- Pt₃Fe (#123), Sb_Fe center, 1 out of 8: r2SCAN a-axis length 3.915 angstrom, c-axis length 3.886 angstrom, average distance from the dopant site to its 12 nearest neighbors 2.814 angstrom, ΔV/V (per-atom volumes) 1.665 %
- Ta3WC2N2 (Pmm2): r2SCAN a-axis length 2.868 angstrom, lattice constant b 2.952 angstrom, c-axis length 10.26 angstrom, calculated density 14.89 g/cm3, mean nearest-neighbour (NN) spacing 2.216 angstrom, mean separation ⟨d⟩ between tungsten and its 6 closest neighbors 2.216 angstrom
- AuRh₃Y₂ (#166): r2SCAN a-axis length 5.388 angstrom, c-axis length 13.07 angstrom
- Mg5Zn (Pmmm): PBEsol a-axis length 3.116 angstrom, lattice constant b 3.137 angstrom, c-axis length 12.80 angstrom
- AlIn₂BSb₄ (#25), Be_B center, 1 out of 4: r2SCAN a-axis length 4.309 angstrom, lattice constant b 8.662 angstrom, c-axis length 6.254 angstrom, average distance from the dopant site to its 4 nearest neighbors 2.536 angstrom, ΔV/V (per-atom volumes) 0.722 %
- Nb₄TaZrN₆ (#156): r2SCAN a-axis length 2.995 angstrom, c-axis length 16.75 angstrom
- MgKSbCl₆ (#149), Ge_Sb center, with 25% germanium: HSE06 a-axis length 6.679 angstrom, c-axis length 6.967 angstrom, average distance from the dopant site to its 6 nearest neighbors 2.473 angstrom, ΔV/V (per-atom volumes) -1.746 %
- AgCuZnGeTe4 (I-4): r2SCAN a-axis length 6.131 angstrom, c-axis length 12.29 angstrom